DFT results

Compound  Symmetry  System  Theory  Density of states within about 0.4 eV of the Fermi level [states/eV per atom]  Energy relative to the unstrained cell [meV/atom]  Shear stress [GPa]
Ba2Sr2InGa3Al4  #107  +3% [110]/[001] shear strain  HSE06 hybrid DFT  0.237  2.042  0.789